amorphous Al0.38Hf0.34Ta0.28O1.95 was studied in DFT-r2SCAN (remark: a learned potential made the glass), where its zero-frequency dielectric constant equals 14.7. amorphous Ga37Sn33Si30 oxide was studied in DFT-r2SCAN (remark: a learned potential made the glass), where its zero-frequency dielectric constant equals 9.80. Within DFT-r2SCAN, Ge–Se–S glass (32 at.% Ge, 43 at.% Se and 25 at.% S) (remark: a learned potential made the glass) is found to have a zero-frequency dielectric constant of 7.17. Within DFT-r2SCAN, amorphous Si0.94Mg0.06O1.94 (remark: a learned potential made the glass) is found to have a zero-frequency dielectric constant of 3.97. amorphous Si0.71P0.18Li0.11O1.93 was studied in DFT-r2SCAN (remark: a learned potential made the glass), where its zero-frequency dielectric constant equals 4.26. amorphous Ge0.17Sb0.3Te0.34Se0.19 was studied in DFT-r2SCAN (remark: a learned potential made the glass), where its zero-frequency dielectric constant equals 36.5. Within DFT-r2SCAN, amorphous Si0.31Te0.37Se0.32 (remark: a learned potential made the glass) is found to have a zero-frequency dielectric constant of 7.74. amorphous Al0.53B0.35Ti0.12O1.56 was studied in DFT-r2SCAN (remark: a learned potential made the glass), where its zero-frequency dielectric constant equals 8.00.